Computed values

Task: estimate the RPBE on r²SCAN geometries result for one impact of a neutral 50 eV Kr atom on fluorinated (-111) surface of monoclinic HfO2 with 18.3 fluorine atoms per square nanometer (0° incidence, line of flight 1.14 Å from F located 1.0 Å above the top and 1.30 Å from Hf located 0.5 Å under the top, surface temperature 0 K) (remark: not checked against measurements; a longer run might end differently; one trajectory, not a mean; too near zero to tell its sign).
Answer: energy of the relaxed post-impact slab and all outgoing species at rest, relative to the initial slab plus the isolated projectile -0.08 eV

Task: estimate the r2SCAN result for one impact of a neutral 35 eV Ar atom on reconstructed F-terminated amorphous Al2O3 (normal incidence (polar angle 0°), impact parameter 0.1 Å to the highest atom (F), 0.07 Å to F 1.3 Å above the top and 0.98 Å to Al at the top, slab temperature 0 K) (remark: not checked against measurements; one trajectory, not a mean; a learned potential made the glass).
Answer: energy of the relaxed post-impact slab and all outgoing species at rest, relative to the initial slab plus the isolated projectile 1.62 eV

Task: estimate the r²SCAN+rVV10 on r²SCAN geometries result for one impact of a neutral 5 eV F atom on reconstructed F-terminated amorphous SiO2 (at normal incidence, lateral offsets 0.56 Å from F (1.4 Å down from the top) and 0.92 Å from Si (2.3 Å down from the top), surface at 0 K) (remark: not checked against measurements; one trajectory, not a mean; a learned potential made the glass).
Answer: residual energy change of the relaxed slab with the F and everything it emitted, at rest, versus the pristine slab and the isolated projectile -0.71 eV